Calculated properties

interstitial H near the interface of amorphous SiO2 on amorphous InGaZnO4 (model 2), 3.5 Å into the amorphous InGaZnO4 from interface 2, bonded to 1 O at charge +1, bonded to 1 Ga + 1 In at charge -1 by DFT (r2SCAN) (remark: one site in one model; one charge is only metastable; a charge may be bound only by the small cell; its depth differs with its charge; the same calculation in HSE06 missed its lab check) => (+1/0) charge transition level above the VBM of amorphous InGaZnO4 5.07 eV